Within r²SCAN, Sc4CNS2 in P-3m1, no. 164 is found to have an incompressibility of 141 GPa.